{"compound": "ZrNbAl4", "space_group": "F-43m", "system": "-0.5% biaxial strain in the (001) plane", "method": "LDA", "mean density of states in a window of roughly ±0.2 eV centred on EF [states/eV per atom]": 0.383}
{"compound": "Ta2NbV2N5", "space_group": "#156", "method": "AM05", "mean density of states in a window of roughly ±0.2 eV centred on EF [states/eV per atom]": 0.110}
{"compound": "AgCu5", "space_group": "#123", "method": "LDA (VWN)", "mean density of states in a window of roughly ±0.2 eV centred on EF [states/eV per atom]": 0.298}
{"compound": "PdAu2Zn2", "space_group": "#166", "system": "at p = 4.5 GPa", "method": "HSE06", "mean density of states in a window of roughly ±0.2 eV centred on EF [states/eV per atom]": 0.186}